Calculated properties

## hafnium titanate (HfTiO4) (P2/c)
r2SCAN meta-GGA results
calculated minimum direct band gap with spin-orbit coupling: 3.78 eV

## YMgIn0.762Al0.238 (P-62m), random-alloy phase
r2SCAN meta-GGA results
E_f: -0.48 eV/atom